DFT results

We ran MACE-MPA-0 (machine-learned potential) on SrCaAgAs in F-43m (remark: without LO-TO splitting) and found that its top zone-centre optical mode is 138 cm^-1.
We ran GFN1-xTB (tight binding) on TiSe in P-6m2 (remark: without LO-TO splitting) and found that its top zone-centre optical mode is 204 cm^-1.